DFT results

C10H16B2N2O2 in #15 was studied in r2SCAN+rVV10 shifted to the HSE06 gap, where its absorption threshold for vertical transitions at α = 1 μm⁻¹ equals 4.54 eV, its calculated offset of the absorption onset above the band gap equals 0.05 eV, its absorption threshold for vertical transitions at α = 10 μm⁻¹ equals 4.77 eV, its α_dir(589 nm) equals 0.00 per μm and its ideal solar cell efficiency for a 0.5 μm thick absorber with direct absorption only equals 0.0 %.
RaZnOS in #63 was studied in r2SCAN shifted to the HSE06 gap, where its absorption threshold for vertical transitions at α = 1 μm⁻¹ equals 3.63 eV, its calculated offset of the absorption onset above the band gap equals 0.33 eV, its absorption threshold for vertical transitions at α = 10 μm⁻¹ equals 4.34 eV, its α_dir(589 nm) equals 0.00 per μm and its ideal solar cell efficiency for a 0.5 μm thick absorber with direct absorption only equals 1.3 %.
KU(PO4)2 in #148 was studied in r2SCAN+U shifted to the HSE06 gap, where its absorption threshold for vertical transitions at α = 1 μm⁻¹ equals 4.29 eV, its calculated offset of the absorption onset above the band gap equals 0.27 eV, its absorption threshold for vertical transitions at α = 10 μm⁻¹ equals 4.43 eV, its α_dir(589 nm) equals 0.00 per μm and its ideal solar cell efficiency for a 0.5 μm thick absorber with direct absorption only equals 0.0 %.
Within r2SCAN shifted to the HSE06 gap, BaAgInF6 in #149 is found to have an absorption threshold for vertical transitions at α = 1 μm⁻¹ of 5.54 eV, a calculated offset of the absorption onset above the band gap of 1.12 eV, an absorption threshold for vertical transitions at α = 10 μm⁻¹ of 7.78 eV, an α_dir(589 nm) of 0.00 per μm and an ideal solar cell efficiency for a 0.5 μm thick absorber with direct absorption only of 0.0 %.
Within r2SCAN+rVV10 shifted to the HSE06 gap, Cs3GaSe3 in #14 is found to have an absorption threshold for vertical transitions at α = 1 μm⁻¹ of 3.48 eV, a calculated offset of the absorption onset above the band gap of 0.22 eV, an absorption threshold for vertical transitions at α = 10 μm⁻¹ of 3.87 eV, an α_dir(589 nm) of 0.00 per μm and an ideal solar cell efficiency for a 0.5 μm thick absorber with direct absorption only of 1.3 %.
Cs2KNaSe2 in #72 was studied in r2SCAN+rVV10 shifted to the HSE06 gap, where its absorption threshold for vertical transitions at α = 1 μm⁻¹ equals 3.26 eV, its calculated offset of the absorption onset above the band gap equals 0.18 eV, its absorption threshold for vertical transitions at α = 10 μm⁻¹ equals 3.81 eV, its α_dir(589 nm) equals 0.00 per μm and its ideal solar cell efficiency for a 0.5 μm thick absorber with direct absorption only equals 2.3 %.
Within r2SCAN shifted to the HSE06 gap, KSb3O5 in #14 is found to have an absorption threshold for vertical transitions at α = 1 μm⁻¹ of 4.30 eV, a calculated offset of the absorption onset above the band gap of 0.17 eV, an absorption threshold for vertical transitions at α = 10 μm⁻¹ of 4.57 eV, an α_dir(589 nm) of 0.00 per μm and an ideal solar cell efficiency for a 0.5 μm thick absorber with direct absorption only of 0.0 %.
ZnO in I4/m was studied in r2SCAN shifted to the HSE06 gap, where its absorption threshold for vertical transitions at α = 1 μm⁻¹ equals 2.85 eV, its calculated offset of the absorption onset above the band gap equals 0.04 eV, its absorption threshold for vertical transitions at α = 10 μm⁻¹ equals 3.51 eV, its α_dir(589 nm) equals 0.00 per μm and its ideal solar cell efficiency for a 0.5 μm thick absorber with direct absorption only equals 6.2 %.
BaLaGaO4 in #19 was studied in r2SCAN shifted to the HSE06 gap, where its absorption threshold for vertical transitions at α = 1 μm⁻¹ equals 5.73 eV, its calculated offset of the absorption onset above the band gap equals 0.07 eV, its absorption threshold for vertical transitions at α = 10 μm⁻¹ equals 6.27 eV, its α_dir(589 nm) equals 0.00 per μm and its ideal solar cell efficiency for a 0.5 μm thick absorber with direct absorption only equals 0.0 %.
KNa2Zn2F7 in #139 was studied in r2SCAN shifted to the HSE06 gap, where its absorption threshold for vertical transitions at α = 1 μm⁻¹ equals 7.49 eV, its calculated offset of the absorption onset above the band gap equals 1.05 eV, its absorption threshold for vertical transitions at α = 10 μm⁻¹ equals 8.34 eV, its α_dir(589 nm) equals 0.00 per μm and its ideal solar cell efficiency for a 0.5 μm thick absorber with direct absorption only equals 0.0 %.
CaAlTaO5 in #15 was studied in r2SCAN shifted to the HSE06 gap, where its absorption threshold for vertical transitions at α = 1 μm⁻¹ equals 5.87 eV, its calculated offset of the absorption onset above the band gap equals 0.29 eV, its absorption threshold for vertical transitions at α = 10 μm⁻¹ equals 6.17 eV, its α_dir(589 nm) equals 0.00 per μm and its ideal solar cell efficiency for a 0.5 μm thick absorber with direct absorption only equals 0.0 %.
K2LiZnBr5 in #36 was studied in r2SCAN+rVV10 shifted to the HSE06 gap, where its absorption threshold for vertical transitions at α = 1 μm⁻¹ equals 4.47 eV, its calculated offset of the absorption onset above the band gap equals 0.30 eV, its absorption threshold for vertical transitions at α = 10 μm⁻¹ equals 6.24 eV, its α_dir(589 nm) equals 0.00 per μm and its ideal solar cell efficiency for a 0.5 μm thick absorber with direct absorption only equals 0.0 %.
Sr4WN4Cl2 in #11 was studied in r2SCAN shifted to the HSE06 gap, where its absorption threshold for vertical transitions at α = 1 μm⁻¹ equals 3.89 eV, its calculated offset of the absorption onset above the band gap equals 0.67 eV, its absorption threshold for vertical transitions at α = 10 μm⁻¹ equals 4.34 eV, its α_dir(589 nm) equals 0.00 per μm and its ideal solar cell efficiency for a 0.5 μm thick absorber with direct absorption only equals 0.6 %.
K3CrO3F3 in #146 was studied in r2SCAN shifted to the HSE06 gap, where its absorption threshold for vertical transitions at α = 1 μm⁻¹ equals 4.11 eV, its calculated offset of the absorption onset above the band gap equals 0.10 eV, its absorption threshold for vertical transitions at α = 10 μm⁻¹ equals 4.17 eV, its α_dir(589 nm) equals 0.00 per μm and its ideal solar cell efficiency for a 0.5 μm thick absorber with direct absorption only equals 0.0 %.
SrCrF4 in #15 was studied in r2SCAN+U shifted to the HSE06 gap, where its absorption threshold for vertical transitions at α = 1 μm⁻¹ equals 4.78 eV, its calculated offset of the absorption onset above the band gap equals 0.37 eV, its absorption threshold for vertical transitions at α = 10 μm⁻¹ equals 9.14 eV, its α_dir(589 nm) equals 0.00 per μm and its ideal solar cell efficiency for a 0.5 μm thick absorber with direct absorption only equals 0.0 %.
C14H11N3O2S in P-1 was studied in r2SCAN+rVV10 shifted to the HSE06 gap, where its absorption threshold for vertical transitions at α = 1 μm⁻¹ equals 2.79 eV, its calculated offset of the absorption onset above the band gap equals 0.03 eV, its absorption threshold for vertical transitions at α = 10 μm⁻¹ equals 3.57 eV, its α_dir(589 nm) equals 0.00 per μm and its ideal solar cell efficiency for a 0.5 μm thick absorber with direct absorption only equals 6.3 %.
alpha-Pb3O2(SO4) was studied in r2SCAN+rVV10 shifted to the HSE06 gap, where its absorption threshold for vertical transitions at α = 1 μm⁻¹ equals 3.94 eV, its calculated offset of the absorption onset above the band gap equals 0.06 eV, its absorption threshold for vertical transitions at α = 10 μm⁻¹ equals 4.48 eV, its α_dir(589 nm) equals 0.00 per μm and its ideal solar cell efficiency for a 0.5 μm thick absorber with direct absorption only equals 0.0 %.
NaBaAlF6 in Pna21 was studied in r2SCAN shifted to the HSE06 gap, where its absorption threshold for vertical transitions at α = 1 μm⁻¹ equals 9.76 eV, its calculated offset of the absorption onset above the band gap equals 0.28 eV, its absorption threshold for vertical transitions at α = 10 μm⁻¹ equals 10.32 eV, its α_dir(589 nm) equals 0.00 per μm and its ideal solar cell efficiency for a 0.5 μm thick absorber with direct absorption only equals 0.0 %.
Within r2SCAN+rVV10 shifted to the HSE06 gap, NH4Zn(HPO4)(H2PO4) in #14 is found to have an absorption threshold for vertical transitions at α = 1 μm⁻¹ of 7.33 eV, a calculated offset of the absorption onset above the band gap of 0.63 eV, an absorption threshold for vertical transitions at α = 10 μm⁻¹ of 8.27 eV, an α_dir(589 nm) of 0.00 per μm and an ideal solar cell efficiency for a 0.5 μm thick absorber with direct absorption only of 0.0 %.
Na2U(PO4)2 in #147 was studied in r2SCAN+U shifted to the HSE06 gap, where its absorption threshold for vertical transitions at α = 1 μm⁻¹ equals 5.35 eV, its calculated offset of the absorption onset above the band gap equals 1.77 eV, its absorption threshold for vertical transitions at α = 10 μm⁻¹ equals 6.12 eV, its α_dir(589 nm) equals 0.00 per μm and its ideal solar cell efficiency for a 0.5 μm thick absorber with direct absorption only equals 0.1 %.
Within r2SCAN+rVV10 shifted to the HSE06 gap, C7H8ClNO6 in P-1 is found to have an absorption threshold for vertical transitions at α = 1 μm⁻¹ of 4.64 eV, a calculated offset of the absorption onset above the band gap of 0.03 eV, an absorption threshold for vertical transitions at α = 10 μm⁻¹ of 4.70 eV, an α_dir(589 nm) of 0.00 per μm and an ideal solar cell efficiency for a 0.5 μm thick absorber with direct absorption only of 0.0 %.
Within r2SCAN shifted to the HSE06 gap, Rb3LuV2O8 in #164 is found to have an absorption threshold for vertical transitions at α = 1 μm⁻¹ of 5.12 eV, a calculated offset of the absorption onset above the band gap of 0.13 eV, an absorption threshold for vertical transitions at α = 10 μm⁻¹ of 5.34 eV, an α_dir(589 nm) of 0.00 per μm and an ideal solar cell efficiency for a 0.5 μm thick absorber with direct absorption only of 0.0 %.
Within r2SCAN+U shifted to the HSE06 gap, LiBaCeBr6 in P-31c is found to have an absorption threshold for vertical transitions at α = 1 μm⁻¹ of 6.17 eV, a calculated offset of the absorption onset above the band gap of 1.36 eV, an absorption threshold for vertical transitions at α = 10 μm⁻¹ of 7.12 eV, an α_dir(589 nm) of 0.00 per μm and an ideal solar cell efficiency for a 0.5 μm thick absorber with direct absorption only of 0.0 %.
Within r2SCAN shifted to the HSE06 gap, Cs5Au4Br in Immm is found to have an absorption threshold for vertical transitions at α = 1 μm⁻¹ of 2.83 eV, a calculated offset of the absorption onset above the band gap of 0.02 eV, an absorption threshold for vertical transitions at α = 10 μm⁻¹ of 3.08 eV, an α_dir(589 nm) of 0.00 per μm and an ideal solar cell efficiency for a 0.5 μm thick absorber with direct absorption only of 6.5 %.